DFT results

α-cristobalite SiO₂(101) with a single-silanol density of 4.9 nm⁻², band of the Si-O stretch of O bonded to Hf and Si (mixed with the rock of CH3 bonded to C; one mode per cell) at the reacting site after the step O-HfCl3* + iPrOH → O-HfCl2(OiPr)* + HCl (earlier: HfCl4 binds at O-H and loses Cl as HCl), lateral cell size 1.6 nm²
functional: PBEsol
remark: not checked against measurements; another conformer than in r2SCAN+rVV10; the product may have lower forms
IIR per cell (E ⊥ surface): 77 km/mol